ilmenite-type NaNbO3 (space group R-3), +1% biaxial strain in the (0001) plane
functional: DFT (PBEsol)
remark: without LO-TO splitting
maximum zone-center phonon frequency (no LO-TO splitting): 769 cm-1

Li2HfCl6 (space group P-31m), on the lattice of Li2HfBr6
functional: rVV10
remark: without LO-TO splitting
maximum zone-center phonon frequency (no LO-TO splitting): 304 cm-1